First-principles data

CoBe [Pm-3m], point defect Be_{Co} (q = 0), supercell of 32 atoms; DFT-PBE; maximum site-projected spin moment 0.517 μB
ZnS [P42/mnm], (001) slab, 7.6-Å-thick slab; PBE+D3(BJ); computed minimum direct energy gap 2.644 eV [measured: bulk ZnS (zincblende, F-43m): band gap 3.68 eV (300 K)]
MnP, (001) film, about 9 Å thick, with Te for the outermost P; DFT-PBEsol; near-Fermi-level density of states (DOS, window half-width ≈ 0.2 eV) 0.638 states/eV per atom; spin polarization around the Fermi energy -46.74 %; maximum site-projected spin moment 2.385 μB
MoTiTe4 [P-6m2], point defect O_{i} (q = 0), 24-atom simulation cell, with respect to the elemental phases; DFT-PBE (remark: doubtful: it includes the strain energy of another functional's geometry); E_form -2.17 eV
Ga3PAs2 [Imm2], (010) slab, 11.8-Å-thick slab; SCAN; computed band-gap energy 1.21 eV
ZrCoNiSi2 [I-4m2], Hf substituting for Zr, 1 in 5; DFT-PBEsol (remark: doubtful); total magnetic moment per cell 3.004 μB
NiPdSi2 [Pmn21], (100) slab, 5.1-Å-thick slab; DFT-PBE; surface energy σ 1.40 J/m^2
tetragonal SrHfO3 [I4/mcm], (100) surface, 11.4 Å film; DFT-r2SCAN; electron affinity (EA) 1.84 eV
Al2Hf5C3 [R-3m], point defect Ta_{Hf} (site 1 of 3), Ta doping level: 6.67%; DFT-PBE; length of lattice vector a 3.274 Å; c-axis lattice parameter 50.90 Å; ⟨d⟩ from the doped site to its 6 NNs 2.306 Å; ΔV_atom/V_atom -1.011 %
NbPO5 [P4/nmm]; DFT-r2SCAN; bulk modulus B 110 GPa
LuYSi2O7 [C2]; DFT-PBEsol; ΔE_f -3.32 eV atom⁻¹
TlBi2 [P6/mmm], neutral Bi-on-Tl antisite, 36-atom cell; PBE+D3(BJ); near-Fermi-level density of states (DOS, window half-width ≈ 0.4 eV) 0.485 states/eV per atom